First-principles data

[ωB97M-V//ωB97X-D3(BJ)] gas-phase dissociation InH(NMe3)⁻ (in loosely held pieces) → InH⁻ + NMe3 (remark: not checked against measurements; the ion is at best metastable; a dipole-bound anion wouldn't show in this basis): D(0 K) = 0.13 eV
[LAK on r2SCAN geometries] amorphous InGaZnO4 of low density (4.75 g/cm³), O atom (of a hydroxyl; neighbours Zn at 1.90 Å (which has 4 O), In at 2.15 Å (5 O); H at 0.989 Å; 0.99 Å from the defect) at interstitial H (charge -1; as a hydroxyl; nearest metals Zn at 2.6 Å, In at 2.8 Å, In at 2.8 Å, Zn at 2.9 Å and Zn at 3.1 Å) (remark: such values missed their lab check; a learned potential made the glass; it may ionize in a larger cell; metals trap two of the electrons, and in HSE06 such forms are almost never as stable as charge +1; the sign means little, as η is near 1): NQCC C_Q for ¹⁷O = -5.17 MHz, electric-field-gradient (EFG) asymmetry η = 0.99
[r2SCAN meta-GGA] monoclinic Ga₂O₃, carbon–magnesium complex (C_O–Mg_Ga), charge +2, at a 6-fold site of Ga and a 3-fold site of O, C1 symmetry, local vibrational mode: the 2nd highest of 2, mainly a stretch of O-C (remark: its lab check passed, but had no case like this): harmonic vibrational frequency shift on substituting ¹³C for the defect's ¹²C = -25.2 cm-1, change in harmonic vibrational frequency on ¹⁸O labelling of one ¹⁶O lying 1.41 Å from the C of the defect = -13.4 cm-1
[rev-vdW-DF2] Ru(acac)2(CO)2 adsorbed on Ru(0001) precovered with 15.7 Si per nm², 1.59 nm² cell, acac: acetylacetonate (remark: the search may have missed a lower arrangement of the layer): longest C-C bond length in the adsorbate = 1.51 Å, maximum Ru–O bond distance in the adsorbate = 2.08 Å, maximum C–O bond distance in the adsorbate = 1.29 Å, d_Ru–C of the adsorbed species = 1.86 Å
[HSE06 hybrid DFT] In atom adsorbed on the surface of a freestanding 1T-HfS₂ monolayer (remark: a shallow level, mostly set by the cell's size; depends on the cell's size; such values missed their lab check): (+1/0) level relative to the valence band maximum = 1.90 eV, (+1/0) level's depth below the conduction band minimum = 0.28 eV, ε(+1/0) − E_vac = -5.16 eV
[transition-state theory on HSE06-D3(BJ)//r2SCAN+rVV10] amorphous WO3 with 4.1 OH per nm² (a model of tungsten's native oxide), reaction O-H* + HfCl4 → O-HfCl3* + HCl at a full inhibitor layer of acetic acid (bound by AcOH + OH* → C2H3O2* + H2O; 3.4 per nm²), 1.46 nm² cell, gas at 10 Pa (remark: not checked against measurements; from a constrained structure, not a true saddle; one patch of a glass that a learned potential made; with estimated vibrations): log10(r_net / s⁻¹) per site at 150 °C, competing reactions neglected = -6.4, log10(r_net / s⁻¹) per site at 250 °C, competing reactions neglected = -3.4, log10(r_net / s⁻¹) per site at 350 °C, competing reactions neglected = -2.9
[r2SCAN-D4//ωB97X-D3(BJ)] ion-pair production in the gas phase (e + CFClBr → CFBr⁺ + Cl⁻ + e) (remark: not checked against measurements): thermochemical threshold at 0 K = 8.85 eV
[LAK on r2SCAN geometries] amorphous In-Ga-Zn oxide (In:Ga:Zn = 3:1:1), O atom (neighbours In at 2.07 Å (which has 4 O), In at 2.13 Å (4 O), In at 2.40 Å (6 O); 2.1 Å from the defect) at an O vacancy (charge +1; the missing O was bonded to 4 In; nearest metals In at 1.9 Å, In at 2.1 Å, In at 2.3 Å, In at 2.8 Å and Zn at 3.8 Å) (remark: a learned potential made the glass; the structure isn't a minimum in HSE06; this form is never the stable one in HSE06): spin-up minus spin-down s-electron count in the atomic PAW sphere = 0.006 electrons, p contribution to the atom's net spin in its projector augmented-wave (PAW) sphere = 0.076 electrons
[B2GP-PLYP-D3(BJ)//ωB97X-D3(BJ)] gas-phase dissociation iPr-amd → (CH3)2CHNC(CH3)NC(CH3)2 + H, parent molecule: the neutral radical of the N,N'-diisopropylacetamidinato ligand (remark: not checked against measurements): ΔE_diss(0 K) = 1.15 eV
[r2SCAN+rVV10] Pca2_1 ZrO₂:Al with 6.25% Al on the cation sublattice and 1.56% compensating plus 3.12% uncompensated V_O on the O sublattice, unstressed, disorder represented by a single Zr₃₀Al₂O₆₁ quasirandom cell: volume per cation = 33.30 Å3, d_polar, anion average, referenced to fluorite sites = 0.254 Å
[PBEsol ΔSCF on r2SCAN+rVV10 geometries] NH₂/NH-terminated β-Si₃N₄(0001) with 6.0 NH₂ nm⁻² and 6.0 NH nm⁻², surface N atom (bonded to H and Si, and to Si of the adsorbate; donating an H bond to N; level with the adsorbate-free surface's top heavy atom) beside the adsorbed product of the step N-SiH2(NEt2)* + H → N-SiH2(NEtCHMe)* + H2 (earlier: SiH2(NEt2)2 binds at N-H and loses NEt2 as HNEt2), θ = 0.67 nm⁻² (remark: its lab check passed, but had no case like this; the product may have lower forms): nitrogen 1s ionisation energy referred to the adsorbate-free surface's vacuum level after calibration against a single measured line = 401.52 eV, binding energy offset of the nitrogen 1s photoemission peak from the substrate's own peak = 0.97 eV
[rev-vdW-DF2//PBE0-D3(BJ)] gas-phase reaction BH2N(CH3)2 → BH2NCH3 + CH3 (remark: not checked against measurements): reaction enthalpy at 298 K = 353.0 kJ/mol
[r2SCAN-D4/SMD//B3LYP-D4] aqueous Ge(SiH₃)(OH)₂-SiH₃ + HCl reaction (Ge–Si cleavage, SiGe cluster model), direct mechanism with no adduct intermediate, 3 additional explicit waters, preformed etchant complex at 1 mol/L (remark: this method missed its lab check): G_rel of the reactant complex (RC) at 25 °C, with the infinitely separated reactants set to zero = 7.7 kJ/mol, ΔG(TS1) vs. separated reactants (Ge-Cl forms, Ge-Si breaks, 25 °C) = 142.2 kJ/mol, G(intermediate) − G(separated reactants) at 25 °C (bond broken, new group on the center) = 135.9 kJ/mol, ΔG of the product complex vs. separated reactants (25 °C) = -18.6 kJ/mol
[rev-vdW-DF2//r2SCAN+rVV10] W(110) whose terrace holds 0.9 F atoms per nm², etch step *WF4 + *F → WF5(g) (the W is an adatom, and takes F from the terrace), surface unit cell of 1.13 nm² (remark: not checked against measurements; a higher saddle may lie on the way; the open-shell product is less sure): overall activation barrier including product desorption (maximum energy increase from any state to a subsequent one) = 4.40 eV
[LAK on r2SCAN geometries] non-crystalline In–Ga–Zn oxide with [In]:[Ga]:[Zn] = 10:1:1, In atom (neighbours O at 2.19, 2.20, 2.24, 2.24 and 2.24 Å; H at 1.85 Å; nearest metal In at 3.28 Å; 1.85 Å from the defect) at interstitial H (charge -1; as H on metal; nearest metals In at 1.9 Å, In at 2.3 Å, In at 2.9 Å, Ga at 3.1 Å and Ga at 3.4 Å) (remark: such values missed their lab check, which had only other elements; a learned potential made the glass; usually not the lowest form at this charge): nuclear quadrupole interaction constant C_Q(¹¹⁵In) = 230 MHz, electric-field-gradient (EFG) asymmetry η = 0.81
[BEEF-vdW on rescaled rev-vdW-DF2 geometries] outward diffusion of H at the Nb(110) surface, 1.6 H atoms/nm², from its most stable site 2.15 to 4.3 Å deep to that up to 2.15 Å deep: overall activation energy (no ZPE) = 0.33 eV
[HSE06-D3//r2SCAN+rVV10] ClF3 adsorbed on α-cristobalite SiO2(101) with 2.4 OSiMe3 and 2.4 OH per nm², coverage 0.61 per nm², intact (remark: not checked against measurements; distant slab atoms move, so it may depend on the cell's size; one of several forms of this termination; at best metastable, as a reacted form is lower in r2SCAN+rVV10): adsorption energy E_ads (negative = exothermic) = -0.54 eV
[r2SCAN+rVV10] amorphous Si₂N₂O network, one Ar atom, at one cell's limiting aperture, a ring window of 6 Si, 5 N and 1 O atoms, centered 1.56 Å from the closest atom of the undeformed glass, nearest contact Ar–O 2.23 Å (remark: not checked against measurements; a learned potential made the glass): permeation energy barrier ΔE_perm (top of the easiest pathway through the glass, with the free gas as zero) = 6.14 eV, zero-point energy correction to the permeation barrier = 0.04 eV
[LAK with a full core hole on r2SCAN geometries] non-crystalline In–Ga–Zn oxide with [In]:[Ga]:[Zn] = 5:1:3, O atom (neighbours Zn at 2.00 Å (which has 4 O), In at 2.17 Å (6 O), In at 2.17 Å (5 O), In at 2.20 Å (5 O); 2.75 Å from the defect) at an O vacancy (charge +2; the missing O was bonded to 3 In and 1 Zn; nearest metals In at 2.3 Å, In at 2.3 Å, Zn at 2.6 Å, In at 2.6 Å and In at 3.7 Å) (remark: such values missed their lab check; a learned potential made the glass): change in oxygen K-edge X-ray absorption onset energy from that of the same atom without the defect = -0.54 eV, O K-edge absorption centroid shift relative to the same atom without the defect = -0.02 eV
[scalar-relativistic LDA] an isolated pair of neutral O and Lu atoms, lowest electronic state found, relative to the separate atoms (remark: not checked against measurements): energy relative to the separated atoms at R = 0.5 Å = 827.4 eV, energy relative to the separated atoms at R = 0.6 Å = 449.9 eV, energy relative to the separated atoms at R = 0.7 Å = 247.1 eV, energy relative to the separated atoms at R = 0.8 Å = 136.3 eV, energy relative to the separated atoms at R = 0.9 Å = 74.96 eV, energy relative to the separated atoms at R = 1 Å = 40.63 eV
[r2SCAN+rVV10] anatase TiO₂ supercell of 16 formula units with 1 Ti replaced by Mg and 1 O vacancy, lowest-energy configuration found, zero stress (remark: this method missed its lab check; these methods wrongly put other TiO2 phases below rutile): ΔE vs. rutile = 13.4 meV per formula unit
[optB88-vdW//r2SCAN+rVV10] O-terminated TiN(111) with 1 ML O on the sites of the next N layer and H on 1/3 of the O atoms, reaction H2 → H* + H*, 0.93 nm² surface unit cell (remark: r2SCAN+rVV10 missed its lab check on barriers): activation energy from the adsorbed state = 2.81 eV, ETS relative to the separated reactants = 2.70 eV
[r2SCAN+rVV10] V_Se + V_Se (adjacent, same plane) in freestanding 1L InSe (remark: not checked against measurements): charge-neutral formation energy relative to the elemental solid of Se = 4.82 eV, zero-charge formation energy in In-rich growth conditions = 2.42 eV, zero-charge formation energy in Se-rich growth conditions = 4.82 eV
[RPBE + defect scattering theory] Si₂Ti (space group Fddd), tantalum at the titanium position (Ta_Ti), lattice parameters ordered a < b < c (remark: not checked against measurements): direction-averaged residual resistivity per atomic percent in the dilute limit = 1.33 μΩ cm per at.%